Q: What does r2SCAN give for BaPt$_{4}$Sn$_{12}$ [Im-3]?
A: The formation energy is -0.45 eV per atom.

Q: What does r2SCAN give for CuAu$_{8}$Al$_{2}$ [P-1]?
A: The formation energy is -0.17 eV per atom.

Task: estimate the r2SCAN+rVV10 result for NbAsSe3 [Pnma].
Answer: formation energy -0.56 eV per atom

Q: What does r2SCAN give for Cr2NiRh [P4/mmm]?
A: The formation energy is -0.07 eV per atom.

Q: What does r2SCAN give for NdMg [Pm-3m]?
A: The formation energy is -0.13 eV per atom.

Task: estimate the r2SCAN result for NbOF$_{3}$ [P2$_{1}$2$_{1}$2$_{1}$].
Answer: formation energy -3.26 eV per atom

Q: What does r2SCAN give for Pd$_{7}$CuSb$_{2}$ [I4/mmm]?
A: The formation energy is -0.28 eV per atom.

Q: What does r2SCAN give for Ag$_{5}$Al [P-62m]?
A: The formation energy is -0.03 eV per atom.

Q: What does r2SCAN+rVV10 give for RbK₂HfI₈ [P2/m]?
A: The formation energy is -1.21 eV per atom.

Task: estimate the r2SCAN result for NbV$_{2}$Al$_{4}$ [I4/mmm].
Answer: formation energy -0.37 eV per atom

Task: estimate the r2SCAN result for Sr$_{2}$Mg$_{3}$In [R-3m].
Answer: formation energy -0.25 eV per atom

Task: estimate the r2SCAN result for Hf6CoAs2 [P-62m].
Answer: formation energy -0.71 eV per atom